Simulation summary

fragmentation of gaseous MoO2Cl(NH2) into MoO2Cl and NH2⁻ upon electron capture / ωB97M-V//ωB97X-D3(BJ) (remark: not checked against measurements) / thermochemical threshold Eth(0 K) 3.18 eV
the gas-phase dissociative ionization e⁻ + AlH3(OMe2) → AlH3 + Me2O⁺ + 2 e⁻ / B2GP-PLYP-D3(BJ)//ωB97X-D3(BJ) (remark: not checked against measurements) / thermochemical threshold Eth(0 K) 10.79 eV
gas-phase dissociative electron attachment e⁻ + SiMe(NH2)3 → Si(NH2)3 + CH3⁻ / r2SCAN-D4//ωB97X-D3(BJ) (remark: not checked against measurements) / thermochemical threshold Eth(0 K) 3.80 eV
gas-phase ion-pair formation e⁻ + MoCp2H2 → MoCp2H⁺ + H⁻ + e⁻ / ωB97M-V//ωB97X-D3(BJ) (remark: not checked against measurements) / thermochemical threshold Eth(0 K) 8.03 eV